Crystal; Space group; System; Method; Remark; Top optical phonon [cm-1]
CrB3; R-3m; on the lattice of ReB3; PBEsol; without LO-TO splitting; 933
Lu₂ScSn₃O₆; #12; -; PBEsol; without LO-TO splitting; 564
D022-Mn₃Ga; #139; +2% uniaxial strain along [001]; PET-OMat-S (machine-learned potential); without LO-TO splitting; 254
Nb₅Fe; #123; -; r²SCAN; without LO-TO splitting; 241